When hydrogen atom occupying an interstitial hole at the Σ3 (112)[1-10] symmetric tilt CSL boundary in CsCl-structure RhAl (ground-state solute position, one solute per 0.87 nm² of boundary) is calculated with DFT (r2SCAN), the shortest H–Rh interatomic distance involving the solute is 1.69 angstrom, the shortest H–Al interatomic distance involving the solute is 2.18 angstrom, the Bader charge of solute H is -0.38 e and the H solute Voronoi volume is 8.3 Å^3.